NH2 adsorbed on chlorinated α-Al2O3(0001), with 5.1 terminal Cl and 5.1 bridging OH per nm², coverage 0.73 per nm², intact by rev-vdW-DF2//r2SCAN+rVV10 (remark: not checked against measurements; at best metastable, as a reacted form is lower in r2SCAN+rVV10) -> binding energy to the surface (negative if bound) -1.40 eV
Sc(Me-amd)Cp2 adsorbed on Al/Sc-terminated Al3Sc(111) precovered with 6.9 CH3 per nm², 2.03 nm² cell, Me-amd: N,N'-dimethylacetamidinate by optB88-vdW//rev-vdW-DF2 (remark: the same calculation in rev-vdW-DF2 missed its lab check on clean surfaces) -> ΔE_ads (negative for stable adsorption) -0.94 eV
adsorbed CO2 on Ru(10-15) with preadsorbed O at 14.8 atoms/nm², periodic surface cell of 1.35 square nanometres by rev-vdW-DF2 (remark: this method missed its lab check on clean surfaces; the search may have missed a lower arrangement of the layer) -> ΔE_ads (negative for stable adsorption) -0.23 eV
hexafluoroacetylacetone (enol) adsorbed on aminated monoclinic HfO2(001), with 3.8 bridging NH2 and 3.8 bridging OH per nm², non-dissociative adsorption, θ = 0.95 nm⁻² by HSE06-D3//r2SCAN+rVV10 (remark: not checked against measurements; the surface is metastable, as it has a lower form; at best metastable, as a reacted form is lower in r2SCAN+rVV10; a bond of the surface opens) -> binding energy to the surface (negative if bound) -1.18 eV